bare C54-TiSi2(001), reaction C3H9Si* + H2O → C3H10OSi + H* at a full inhibitor layer of (dimethylamino)trimethylsilane (bound by SiMe3(NMe2) → SiC3H9* + C2H6N*; 1.3 per nm²), 1.57 nm² cell | optB88-vdW//r²SCAN+rVV10 (remark: r2SCAN+rVV10 missed its lab check on layers' densities and losses; the slab has a lower form) | reaction energy from the separated reactants to the separated products: -0.29 eV
CC(O)CHC(C)O(ads) → CHC(C)O(ads) + CCO(ads) on O-covered Rh(211), initial O coverage 5.6 atoms nm⁻², 1.07 nm² surface supercell | r²SCAN+rVV10//rev-vdW-DF2 (remark: not checked against measurements; the layer rearranges into a higher form than its reference, and a lower one may exist; the search may have missed a lower arrangement of the layer; the slab's lower magnetic state isn't used) | ΔE_r (each adsorbed species calculated separately): -0.07 eV
Cu₂O(100) with bridging OH at an areal density of 5.6/nm², standing in for copper's native oxide, reaction O-H* + RuCp2 → O-Ru(C5H5)* + CpH (RuCp2 = bis(cyclopentadienyl)ruthenium), 1.43 nm² surface unit cell | optB88-vdW//r²SCAN+rVV10 (remark: not checked against measurements) | reaction energy to the adsorbed products, relative to the separated reactants: 0.44 eV | reaction energy from the separated reactants to the separated products: 1.21 eV | ΔE_des (gaseous product): 0.76 eV
the reaction BH* → B* + H* on Ru(10-11) | optB88-vdW//rev-vdW-DF2 (remark: not checked against measurements) | ΔE_r (each adsorbed species calculated separately): -0.36 eV
amorphous SiO₂ film surface with an areal OH density of 4.1/nm², reaction O-H* + Hf(NEtMe)4 → O-Hf(NEtMe)3* + HNEtMe (Hf(NEtMe)4 = tetrakis(ethylmethylamido)hafnium) at a full inhibitor layer of acetic acid (bound by AcOH + OH* → C2H3O2* + H2O; 3.4 per nm²), less one molecule per cell,, 1.45 nm² surface unit cell | ωB97M-V//r²SCAN+rVV10 (remark: not checked against measurements; one patch of a glass that a learned potential made; the separated products may be too high; the slab has a lower form) | reaction energy from the separated reactants to the separated products: -1.58 eV
the reaction Ta(cyclo[CCHCHCHCH])(CO)4* → Ta(CO)4* + cyclo[CCHCHCHCH]* on Al-terminated Al3Ta(110) | RPBE//rev-vdW-DF2 (remark: this method puts whole depositions too far uphill) | ΔE_r (each adsorbed species calculated separately): -0.34 eV
decomposition of chemisorbed or physisorbed CH₃NHCH to surface-bound CH₃NHC and H on Al/Co-terminated CoAl(110) | RPBE//rev-vdW-DF2 (remark: not checked against measurements) | ΔE_r (each adsorbed species calculated separately): -1.06 eV
COH(ads) → CO(ads) + H(ads) on hexagonal MoSi₂(10-11) (Si termination) | optB88-vdW//rev-vdW-DF2 (remark: not checked against measurements) | ΔE_r (each adsorbed species calculated separately): -1.00 eV
bare Mo(110) slab, reaction CF3C2H4SH → C3H4F3S* + H* (by C-H scission), 1.12 nm² surface unit cell | r²SCAN+rVV10 (remark: not checked against measurements) | ΔE_rxn (separated reactants → adsorbed products, surface annealed): -2.40 eV
bare W(110), reaction Hf(OiPr)4 → C12H27HfO4* + H* (by C-H scission; Hf(OiPr)4 = tetraisopropoxohafnium), 1.48 nm² cell | RPBE//r²SCAN+rVV10 (remark: not checked against measurements) | reaction energy to the adsorbed products, relative to the separated reactants: -0.24 eV
bare cubic TaN(100), distorted, reaction HfI4 → HfI3* + I*, 1.54 nm² surface unit cell | rev-vdW-DF2//r²SCAN+rVV10 (remark: not checked against measurements; a structure isn't fully relaxed; its electronic state is in doubt; the ideal slab's distortion is peculiar to this cell; the product is barely a minimum) | reaction energy to the adsorbed products, relative to the separated reactants: -3.36 eV
reaction SiOCH(CH2N(CH3)2)(CH3)* → dmap* + Si* on Si-terminated NiSi2(111), dmap: 1-dimethylamino-2-propoxide | rev-vdW-DF2 (remark: not checked against measurements) | ΔE_r (each adsorbed species calculated separately): -0.59 eV
amorphous HfO₂ film surface with an areal OH density of 6.7/nm², reaction [CH3O3S]* + Hf(NMe2)4 → NMe2* + [CH3O3S]Hf(NMe2)3* (Hf(NMe2)4 = tetrakis(dimethylamido)hafnium) at a full inhibitor layer of methanesulfonic acid (bound by MeSO3H + OH* → CH3SO3* + H2O; 4.2 per nm²), 1.19 nm² surface unit cell | HSE06-D3(BJ)//r²SCAN+rVV10 (remark: not checked against measurements; in the adsorbed product the ligand only bridges to the surface; one patch of a glass that a learned potential made) | reaction energy to the adsorbed products, relative to the separated reactants: 0.66 eV
reaction Ti(CH3CH(CH3)O)4* → Ti(CH3CH(CH3)O)3(CH3C(CH3)O)* + H* on N/Ti-terminated TiN(100) | optB88-vdW//rev-vdW-DF2 (remark: this method puts whole depositions too far uphill) | ΔE_r (each adsorbed species calculated separately): 1.30 eV
(100)-(2×1) Si₀.₅Ge₀.₅ with one F on each dimer atom, etch step (*Si)SiF3 + *Ge-F → *Si + *Ge + SiF4(g) (SiF4 leaving, with a neighbour's F; once the site has reacted with 2 F2), Si site, starting bond distances to F/F/F/Si = 1.56/1.59/1.60/2.34 Å, 1.22 nm² cell | r²SCAN+rVV10 (remark: not checked against measurements; one random arrangement of the alloy) | ΔE_r to the separated products at the best site found: 0.12 eV | energy change of the surface reaction up to the adsorbed products, without desorption: -0.22 eV
dissociation of adsorbed CH₃NHCHCH₂ into adsorbed CH₃NHCCH₂ and H on Co(0001) | rev-vdW-DF2 (remark: not checked against measurements) | ΔE_r (each adsorbed species calculated separately): -0.03 eV
amorphous Si₃N₄ with surface densities of 4.3 NH₂ and 4.3 NH per nm², reaction N-H* + Ru(C6H6)(chd) → N-Ru(chd)(C6H6·H)* (Ru(C6H6)(chd) = (benzene)(1,3-cyclohexadiene)ruthenium), 1.16 nm² surface unit cell | optB88-vdW//r²SCAN+rVV10 (remark: not checked against measurements; its edge-sharing tetrahedra may be unusually reactive; one patch of a glass that a learned potential made; the slab has a lower form) | ΔE_rxn (separated reactants → adsorbed products, surface annealed): 0.29 eV
decomposition of chemisorbed or physisorbed AlH₃ to surface-bound AlH₂ and H on Al/Sc-terminated Al₃Sc(111) | r²SCAN+rVV10//rev-vdW-DF2 (remark: this method puts whole depositions too far uphill) | ΔE_r (each adsorbed species calculated separately): -0.40 eV
surface reaction Al(C₂H₅)₃(ads) + RhF₆(ads) → Al(C₂H₅)₃F(ads) + RhF₅(ads) on Al/Rh-terminated RhAl(110) | rev-vdW-DF2 (remark: this method puts whole depositions too far uphill; a bond is so stretched that an adsorbate may be little more than its pieces) | ΔE_r (each adsorbed species calculated separately): -3.82 eV
the reaction AlH(EtCp)* → AlH* + (EtCp)* on Al-terminated RuAl(100) | optB88-vdW//rev-vdW-DF2 (remark: this method puts whole depositions too far uphill) | ΔE_r (each adsorbed species calculated separately): -0.08 eV
m-ZrO₂(-111) hydroxylated with 4.5 bridging OH nm⁻², reaction O-H* + HfCp(OMe)3 → O-Hf(C5H5)(OMe)2* + MeOH (HfCp(OMe)3 = (cyclopentadienyl)trimethoxohafnium), 1.33 nm² surface unit cell | rev-vdW-DF2//r²SCAN+rVV10 (remark: not checked against measurements) | reaction energy to the adsorbed products, relative to the separated reactants: -2.61 eV | reaction energy from the separated reactants to the separated products: -2.16 eV | ΔE_des (gaseous product): 0.45 eV
the reaction Mo((CH3)3CN)2(N(CH3)2)* → Mo((CH3)3CN)(N(CH3)2)* + (CH3)3CN* on Mo/N-terminated β-Mo2N(001) | optB88-vdW//rev-vdW-DF2 (remark: this method puts whole depositions too far uphill; the program warned about an electronic state) | ΔE_r (each adsorbed species calculated separately): 0.01 eV
AlBr dissociation step on Al-terminated Al₃Ti(110) (AlBr(a) → Al(a) + Br(a)) | rev-vdW-DF2 (remark: this method puts whole depositions too far uphill) | ΔE_r (each adsorbed species calculated separately): 0.22 eV
dissociation of adsorbed IrI₃ into adsorbed IrI₂ and I on Ir(111) | r²SCAN+rVV10//rev-vdW-DF2 (remark: this method puts whole depositions too far uphill) | ΔE_r (each adsorbed species calculated separately): -0.17 eV